Computed values

According to PET-OMat-S (machine-learned potential), CoCuAl4 in P4/mmm has an atomic volume of 15.6 Å^3/atom.